Simulation summary

When ZrO2:Gd (12.5 cat%) in the monoclinic P21/c phase with compensating V_O on 3.12% of sites (ε_xx = ε_yy = 0% referred to the polar phase's (001) plane, this phase's own lowest-energy orientation, one SQS realization, Zr28Gd4O62) is calculated with r2SCAN+rVV10 (remark: not checked against measurements), the mean static dielectric constant at fixed strain is 19.5, the out-of-plane static permittivity at fixed strain, long axis along the film normal and twofold axis in plane is 16.8, the mean electronic dielectric constant is 4.76, the lowest principal clamped static permittivity ε^S is 16.6, the intermediate principal static dielectric constant at constant strain is 20.6 and the highest principal component of the static clamped-strain permittivity is 21.3.

We ran PBEsol on polar orthorhombic (Pca21) HfO2 with Ba on 9.38% of the cation sites and compensating vacancies on 4.69% of the O sites (stress-free, one quasi-random Hf29Ba3O61 cell) (remark: a more distorted form of the stress-free polar phase is lower) and found that its mean static dielectric constant at fixed strain is 23.7, its static k value along the long a-axis at fixed strain is 21.7, its clamped static relative permittivity along b is 24.7 and its static dielectric constant along the polar c axis at fixed strain is 24.5.

When RP-phase Ba3Ti2O7 (monodomain I4/mmm phase under (001) epitaxial strain of -2%, referred to ideal Ruddlesden-Popper axes a ≤ b, fixed-strain response at 0 K) is calculated with LDA (remark: the same calculation in r2SCAN+rVV10 missed its lab check), the isotropic average of the static dielectric tensor is 69.8, the static out-of-plane permittivity is 33.4, the static dielectric constant ε_0 in the a direction is 88.0, the total (electronic + ionic) dielectric constant along b is 88.0 and the static permittivity ε_c is 33.4.

We ran PBEsol on the tetragonal (P42/nmc) phase of HfO2 doped with Gd on 12.5% of cation sites, with 3.12% of the O sites vacant for charge compensation (ε_xx = ε_yy = 0% referred to the polar phase's (001) plane, this phase's own lowest-energy orientation, one SQS realization, Hf28Gd4O62) (remark: the same calculation in r2SCAN+rVV10 missed its lab check; the tetragonal cell is distorted, and is tetragonal only on average) and found that its mean static dielectric constant at fixed strain is 26.0, its static ε^S_33 in the film frame, with the fourfold axis in the film plane is 29.4, its lowest principal clamped static permittivity ε^S is 19.8, its intermediate principal static dielectric constant at constant strain is 27.7 and its highest principal component of the static clamped-strain permittivity is 30.4.

When the polar Pca2₁ phase of Hf0.25Zr0.75O2 with 3.12 cat.% Ge (no applied stress, one SQS realization with cell contents Zr24Hf7GeO64) is calculated with r²SCAN, the mean static dielectric constant at fixed strain is 25.3, the static k value along the long a-axis at fixed strain is 21.0, the clamped static relative permittivity along b is 27.7 and the static dielectric constant along the polar c axis at fixed strain is 27.3.

We ran r²SCAN on Ce-substituted ZrO2 (monoclinic, P21/c) with a Ce cation fraction of 12.5% (ε_xx = ε_yy = +2% referred to the polar phase's (111) plane, this phase's own lowest-energy orientation, one SQS realization, Zr28Ce4O64) (remark: not checked against measurements) and found that its mean static dielectric constant at fixed strain is 24.0, its ε_⊥ at constant strain (long axis ≈55°, twofold axis ≈55° to the film normal, normal within the obtuse monoclinic angle) is 24.8, its mean electronic dielectric constant is 5.25, its lowest principal clamped static permittivity ε^S is 21.0, its intermediate principal static dielectric constant at constant strain is 25.0 and its highest principal component of the static clamped-strain permittivity is 26.1.

When a SrTiO3–CaHfO3 perovskite superlattice with (111) orientation (3 and 1 cation planes in turn, stress-free, space group R3, pseudocubic axes a ≤ b ≤ c, single domain at 0 K and fixed strain) is calculated with r2SCAN+rVV10 with PBEsol's Born charges and ε∞ (remark: this method missed its lab check; the cell is polar, so this may be a frozen ferroelectric's response; omits the quantum motion that keeps real SrTiO3 non-polar), the isotropic average of the static dielectric tensor is 74.5, the out-of-plane static relative permittivity is 69.2, the static dielectric constant ε_0 in the a direction is 74.1, the total (electronic + ionic) dielectric constant along b is 74.3 and the static permittivity ε_c is 75.0.

We ran r2SCAN+rVV10 on polar orthorhombic (Pca21) HfO2 with Gd on 6.25% of the cation sites and compensating vacancies on 1.56% of the O sites ((111) film at 0% biaxial strain, one quasi-random Hf30Gd2O63 cell) (remark: not checked against measurements) and found that its mean static dielectric constant at fixed strain is 21.3, its ε_zz^S (static, z along the film normal) is 21.1, its mean electronic dielectric constant is 4.69, its static k value along the long a-axis at fixed strain is 18.8, its clamped static relative permittivity along b is 22.6 and its static dielectric constant along the polar c axis at fixed strain is 22.4.

We ran HSE06 on barium-doped Hf0.5Zr0.5O2 in the polar Pca2_1 phase, Ba on 3.12% of cation sites with compensating V_O on 1.56% of O sites (no applied stress, one SQS realization with cell contents Zr16Hf15BaO63) and found that its mean static dielectric constant at fixed strain is 23.3, its static k value along the long a-axis at fixed strain is 20.4, its clamped static relative permittivity along b is 24.4 and its static dielectric constant along the polar c axis at fixed strain is 24.9.

When polar orthorhombic (Pca21) HfO2 with Ti on 9.38% of the cation sites (stress-free, one quasi-random Hf29Ti3O64 cell) is calculated with PBEsol, the mean static dielectric constant at fixed strain is 26.2, the static k value along the long a-axis at fixed strain is 22.5, the clamped static relative permittivity along b is 28.7 and the static dielectric constant along the polar c axis at fixed strain is 27.4.

We ran PBEsol on P21/c HfO2 with 6.25% of the cations replaced by La and 6.25% by Nb (no applied stress, one SQS realization with cell contents Hf28La2Nb2O64) and found that its mean static dielectric constant at fixed strain is 20.3, its lowest principal clamped static permittivity ε^S is 16.3, its intermediate principal static dielectric constant at constant strain is 21.2 and its highest principal component of the static clamped-strain permittivity is 23.4.

When the tetragonal polymorph of HfO2 (P42/nmc) with titanium replacing 6.25% of the host cations (ε_xx = ε_yy = -3% referred to the polar phase's (111) plane, this phase's own lowest-energy orientation, one SQS realization, Hf30Ti2O64) is calculated with r²SCAN (remark: the same calculation in r2SCAN+rVV10 missed its lab check; the tetragonal cell is distorted, and is tetragonal only on average; linear only in small fields), the mean static dielectric constant at fixed strain is 35.5, the clamped out-of-plane static dielectric constant, with the fourfold axis tilted about 55° from the normal is 33.7, the lowest principal clamped static permittivity ε^S is 15.5, the intermediate principal static dielectric constant at constant strain is 43.3 and the highest principal component of the static clamped-strain permittivity is 47.8.

We ran r2SCAN+rVV10 with PBEsol's Born charges and ε∞ on the 4-formula-unit SrTiO3 perovskite supercell with 1 Hf substituted for Ti (stress-free, space group P1, pseudocubic axes a ≤ b ≤ c, single domain at 0 K and fixed strain) (remark: this method missed its lab check; a very soft mode makes the permittivity uncertain along one axis; functionals disagree over twofold along one direction; the cell is polar, so this may be a frozen ferroelectric's response; its symmetry isn't settled; omits the quantum motion that keeps real SrTiO3 non-polar) and found that its isotropic average of the static dielectric tensor is 209, its static dielectric constant ε_0 in the a direction is 284, its total (electronic + ionic) dielectric constant along b is 297 and its static permittivity ε_c is 46.9.

We ran PBEsol on a periodic (001) heterostructure of rutile-structured TiO2 and SnO2 (3 and 1 cation planes in turn, stress-free, space group Imma, the ideal rutile cell's axes a ≤ b, single domain at 0 K and fixed strain) (remark: the same calculation in r2SCAN+rVV10 missed its lab check; undoped rutile TiO2 comes out much too soft) and found that its isotropic average of the static dielectric tensor is 150, its out-of-plane static relative permittivity is 188, its static dielectric constant ε_0 in the a direction is 132, its total (electronic + ionic) dielectric constant along b is 132 and its static permittivity ε_c is 188.

When tetragonal (P42/nmc) ZrO2 with Ge on 6.25% of the cation sites (clamped to the polar phase's (111) plane at +2% biaxial strain, in its own lowest orientation, one quasi-random Zr30Ge2O64 cell) is calculated with PBEsol (remark: the same calculation in r2SCAN+rVV10 missed its lab check; the tetragonal cell is distorted, and is tetragonal only on average), the mean static dielectric constant at fixed strain is 37.3, the clamped out-of-plane static dielectric constant, with the fourfold axis tilted about 55° from the normal is 29.7, the lowest principal clamped static permittivity ε^S is 20.6, the intermediate principal static dielectric constant at constant strain is 35.7 and the highest principal component of the static clamped-strain permittivity is 55.5.

We ran r2SCAN+rVV10 on calcium-doped ZrO2 in the polar Pca2_1 phase, Ca on 3.12% of cation sites with compensating V_O on 1.56% of O sites ((111)-oriented film at -3% biaxial strain, single Zr31CaO63 special quasirandom structure) (remark: not checked against measurements) and found that its mean static dielectric constant at fixed strain is 25.0, its ε_zz^S (static, z along the film normal) is 27.1, its mean electronic dielectric constant is 5.00, its static k value along the long a-axis at fixed strain is 20.0, its clamped static relative permittivity along b is 24.2 and its static dielectric constant along the polar c axis at fixed strain is 30.8.